Computed values

c-Si, Tc on a lattice site, spin-1/2 center with net charge 0 and nearly D$_{2d}$ geometry
functional: PBEsol on HSE06 geometries
remark: another electronic state than HSE06's; not a gapped ground state in this method
total spin population on the Si atoms: 0.98 electrons
total spin population on the Tc atoms: 0.02 electrons